First-principles data

compound  symmetry  system  theory  remark  migration barrier for O by vacancies in all three directions [eV]
GdInO3  Pnma  ion: O, by: vacancy, directions: 3  r2SCAN (on a learned potential's structures, which DFT didn't relax again where its forces were small, with any size correction from that potential's own relaxations)  here with no correction for the supercell's size  0.58
wolframite-type scandium tantalate  -  -  r2SCAN (on a learned potential's structures, which DFT didn't relax again where its forces were small, with any size correction from that potential's own relaxations)  here with no correction for the supercell's size  1.81
CaGd4O7  P-1  -  r2SCAN (on a learned potential's structures, which DFT didn't relax again where its forces were small, with any size correction from that potential's own relaxations)  here with no correction for the supercell's size  1.30
nickel tellurite (NiTeO$_{3}$)  Pnma  ion: O, by: vacancy, directions: 3  r2SCAN+U (on a learned potential's structures, which DFT didn't relax again where its forces were small, with any size correction from that potential's own relaxations)  here with no correction for the supercell's size  1.48